{"formula": "monoclinic TeSe2", "sg": "C2", "case": "isolated sheet, 5 layers", "xc": "rVV10", "remark": "doubtful", "electron effective mass [electron masses]": 0.19}
{"formula": "monoclinic Na3Tl2Br5", "sg": "C2/m", "xc": "r²SCAN", "electron effective mass [electron masses]": 0.79}
{"formula": "monoclinic Y2LuScO6", "sg": "P2_1/c", "xc": "HSE03", "electron effective mass [electron masses]": 2.53}
{"formula": "beta-As2Te3", "case": "isolated sheet, 2 layers", "xc": "rVV10", "electron effective mass [electron masses]": 0.06}
{"formula": "monoclinic K4ThO4", "sg": "C2/m", "xc": "r²SCAN", "electron effective mass [electron masses]": 0.74}
{"formula": "monoclinic Rb2Li2Zn2Te3S", "sg": "C2", "xc": "PBEsol", "remark": "doubtful: it relaxed to a cell whose proportions differ from the given one's by over 8%", "electron effective mass [electron masses]": 0.19}
{"formula": "tetragonal MgCd4S3Te2", "sg": "I-4m2", "xc": "AM05", "electron effective mass [electron masses]": 0.12}
{"formula": "triclinic IrRh3P8", "sg": "P1", "xc": "r²SCAN", "electron effective mass [electron masses]": 1.33}
{"formula": "monoclinic GaS", "sg": "C2/m", "case": "isolated sheet, 3 layers", "xc": "r²SCAN+D3(BJ)", "electron effective mass [electron masses]": 0.30}
{"formula": "monoclinic KAlS2", "sg": "C2/c", "xc": "MVS", "electron effective mass [electron masses]": 0.38}
{"formula": "monoclinic Lu2Ge2O7", "sg": "C2/m", "xc": "HLE16", "electron effective mass [electron masses]": 0.58}
{"formula": "Mg2Cd4Te3Se3", "sg": "P1", "xc": "r²SCAN", "electron effective mass [electron masses]": 0.14}
{"formula": "monoclinic Sn2Ge4Te3S3", "sg": "Pm", "xc": "r²SCAN", "electron effective mass [electron masses]": 0.17}
{"formula": "rhombohedral Cs5CuSb2", "sg": "R-3m", "xc": "LDA", "electron effective mass [electron masses]": 0.18}
{"formula": "α-ZrI2", "case": "isolated sheet, 1 layer", "xc": "LDA", "electron effective mass [electron masses]": 0.58}
{"formula": "Sr4Zn2SbP3", "sg": "Cm", "xc": "AM05", "electron effective mass [electron masses]": 0.76}
{"formula": "monoclinic Sr2SnI6", "sg": "C2/m", "xc": "HSE06+D3", "electron effective mass [electron masses]": 0.66}
{"formula": "zinc blende BeTe", "xc": "PBEsol", "electron effective mass [electron masses]": 0.33}
{"formula": "trigonal HfSnPtS6", "sg": "P312", "xc": "r²SCAN+rVV10", "remark": "doubtful", "electron effective mass [electron masses]": 1.01}
{"formula": "tetragonal Ag2BiSbF8", "sg": "I4/mmm", "xc": "r²SCAN", "electron effective mass [electron masses]": 0.50}
{"formula": "orthorhombic Ge2Sn2Se3Te", "sg": "Amm2", "xc": "r²SCAN+rVV10", "electron effective mass [electron masses]": 0.23}
{"formula": "Cd3HgSe4", "sg": "Cm", "xc": "r²SCAN", "electron effective mass [electron masses]": 0.05}
{"formula": "monoclinic Cd2Si2AsP3", "sg": "C2", "xc": "LDA", "electron effective mass [electron masses]": 0.30}
{"formula": "monoclinic Li2SnS3", "sg": "Cc", "xc": "PBEsol", "electron effective mass [electron masses]": 0.41}